Calculated properties

crystal & system & theory & remark & copper 2p3/2 electron binding energy below the Fermi level after calibration against a single experimental peak [eV] & XPS chemical shift of Cu 2p3/2 from the substrate component [eV] \\
\hline
clean Cu(111) surface & surface Cu atom (bonded to 9 Cu, and to Si of the adsorbate; level with the adsorbate-free surface's top heavy atom; Cu-Cu 2.47 to 2.57 Å, Cu-adsorbate Si 2.27 Å) beside reacted SiHCl3 (split into Cl2HSi (on Cu) and Cl (on Cu)), coverage 1.14 × 10¹⁴ cm⁻² & PBEsol ΔSCF on r2SCAN+rVV10 geometries & its lab check passed, but had no case like this; other products may be lower & 933.11 & 0.30 \\